DFT results

[HSE06] titanium tribromide, nanosheet, biaxial strain ε∥ = +1.5%: maximum local spin moment = 0.927 μB
[SCAN] manganese aluminate in Fd-3m, #227, lattice parameters set to MnV2O4 values: maximum local spin moment = 4.513 μB; vs experimental value: unstrained MnAl2O4 (spinel, Fd-3m): ordered moment = 3.7 μB (for Mn, neutron diffraction)
[PBEsol+U] strontium manganite in P6_3/mmc, #194: maximum local spin moment = 3.037 μB; vs experimental value: SrMnO3 (cubic perovskite, Pm-3m): ordered moment = 2.6 μB (for Mn)
[PBE+U] Ga3GdRu in Pm-3m, #221: maximum local spin moment = 6.920 μB